formula; method; remark; thermodynamic energy threshold E_thr at 0 K [eV]
gas-phase dissociative ionization e⁻ + AlH3(SMe2) → AlH3⁺ + Me2S + 2 e⁻; B2GP-PLYP-D3(BJ)//ωB97X-D3(BJ); not checked against measurements; 11.21
reaction MoOF(g) + e⁻ → MoO(g) + F⁻(g); CCSD(T)//ωB97X-D3(BJ); "not checked against measurements; some of this molecule's thresholds have a large triples correction"; 2.71
gas-phase dissociative electron attachment e⁻ + BHMe2 → BMe2 + H⁻; CCSD(T)//ωB97X-D3(BJ); not checked against measurements; 3.70
fragmentation of an isolated RuF₂(CO)₂ molecule into RuF₂(CO)⁻ and CO upon electron attachment; B2GP-PLYP-D3(BJ)//ωB97X-D3(BJ); "not checked against measurements; a ground state's spin is unsure"; -1.52
gas-phase dissociative electron attachment e⁻ + GeCl2(OiPr) → GeCl(OiPr)⁻ + Cl; ωB97M-V//ωB97X-D3(BJ); not checked against measurements; 1.01
gas-phase dissociative ionization e⁻ + Si(O)Me2 → Si(O)Me + CH3⁺ + 2 e⁻; CCSD(T)//ωB97X-D3(BJ); not checked against measurements; 13.42
the gas-phase dissociative electron attachment e⁻ + SiH3(NsBu2) → SiH3 + NsBu2⁻; B2GP-PLYP-D3(BJ)//ωB97X-D3(BJ); not checked against measurements; 2.88
gas-phase dissociative ionization e⁻ + ZnCpCl → ZnCl + Cp⁺ + 2 e⁻; r2SCAN-D4//ωB97X-D3(BJ); not checked against measurements; 10.94